Q: What does HSE give for O vacancy in the vicinity of the a-InGaZn4O7/a-HfO2 interface (3-coordinated site (all Hf) in amorphous HfO2, 0.8 Å away from interface 2) (remark: one site in one model; shallow levels aren't counted; the defect moves or rebonds away from this site; a lower structure may be missing)?
A: The stable charge across the gap of amorphous InGaZn4O7 is 2 e.

Task: estimate the HSE result for an O vacancy near the interface of amorphous Al2O3 on amorphous InGaZn4O7 (0.1 Å into the amorphous Al2O3 from interface 1, at a site bonded to 2 Al + 2 Zn) (remark: one site in one model; shallow levels aren't counted; a nearby site is lower; a lower state of another sort isn't counted; a lower structure may be missing).
Answer: stable charge across the gap of amorphous InGaZn4O7 2 e